With LAK + defect scattering theory, we obtain for interstitial C in Ir (space group Fm-3m) (remark: spin-orbit coupling would change it) a Δρ0/c in the dilute limit of 2.19 μΩ cm per at.%.